First-principles data

A Ga atom (bonded to 5 O at 1.85 to 2.02 Å) in a-In–Ga–Zn–O with cation ratio In:Ga:Zn = 2:1:2 (no defects, quench #3) was studied in HSE06 on r2SCAN geometries (remark: such values missed their lab check; a learned potential made the glass; the sign means little, as η is near 1), where its ⁷¹Ga C_Q equals -11.4 MHz.
the gas-phase DEA pathway from Zn(OH)2 to the fragment anion OH⁻ and its neutral counterpart Zn(OH) was studied in PBE0-D3(BJ)//ωB97X-D3(BJ) (remark: not checked against measurements), where its minimum energy thermochemically required for the reaction at 0 K equals 2.47 eV.
A Zn atom (bonded to 4 O; 3.89 Å from the defect) at an O vacancy (charge +2; the missing O was bonded to 1 In and 3 Zn; nearest metals Zn at 2.0 Å, Zn at 2.3 Å, In at 2.4 Å, Zn at 2.6 Å and Zn at 3.3 Å) in a-In–Ga–Zn–O with cation ratio In:Ga:Zn = 1:1:4 was studied in r²SCAN (remark: such values missed their lab check; a learned potential made the glass), where its ⁶⁷Zn quadrupole coupling constant (C_Q) equals 18.4 MHz and its asymmetry ηQ of the quadrupole coupling tensor equals 0.55.
Within harmonic transition-state theory on r2SCAN+rVV10//rev-vdW-DF2, CH3C* → CH3* + C* on Ir(211) (remark: the same calculation in rev-vdW-DF2 missed its lab check on barriers) is found to have a log10(kf/s⁻¹) at 200 °C of -2.0, a log10(kf/s⁻¹) at 300 °C of 0.7, a log10(kf/s⁻¹) at 400 °C of 2.6 and a 300 °C reverse rate constant per site at unit coverages, log10(k/s⁻¹) of 0.9.
Within ωB97M-V//ωB97X-D3(BJ), the gas-phase ion-pair formation e⁻ + TeMe(CF3) → TeMe⁺ + CF3⁻ + e⁻ (remark: not checked against measurements) is found to have a minimum energy thermochemically required for the reaction at 0 K of 8.80 eV.
Within RPBE on r2SCAN+rVV10 geometries, a shorted capacitor of polar (Pca21) HfO2 (111) between Cu(111) electrodes (6 cation planes thick, fcc Cu strained to fit the film, abrupt single-domain model, polarization counted from cubic fluorite) (remark: the same calculation in HSE06 missed its lab check; the electrode is strained by up to 6.2%; an electrode reconstructed) is found to have an n-type SBH (polarization away from the interface) of 1.74 eV, an electron barrier height for polarization directed toward the interface of 1.59 eV, a p-type Schottky barrier with polarisation pointing away from the interface of 2.79 eV and a hole barrier Φh at the interface with positive bound polarization charge of 2.94 eV.
Within r2SCAN + Landauer transport, substitutional Ti on the Ni site at the Σ5(310)[001] symmetric tilt grain boundary of CsCl-type NiAl (solute coverage of 1.29 nm⁻²) (remark: this method missed its lab check on pure metals' clean boundaries; what a magnetic solute adds depends strongly on the functional; the functionals differ on the solute's moment; may not be converged) is found to have an additional specific resistance due to the solute of 0.347 fΩ m², a RA product of 0.921 fΩ m², a mean reflection coefficient for electrons of 48.0 % and an areal Landauer conductance of 0.5206 ×10¹⁵ S/m².
Within r²SCAN, an O vacancy holding one H in amorphous InGaZnO4 of low density (5.53 g/cm³) (charge -1, with H bonded to Ga at 1.56 Å, and 2.53 Å from the nearest O) (remark: a learned potential made the glass; this method's wavenumbers just missed their lab check) is found to have a highest H vibrational frequency in the harmonic approximation of 1864 cm⁻¹ and a net Bader charge of H of -0.40 e.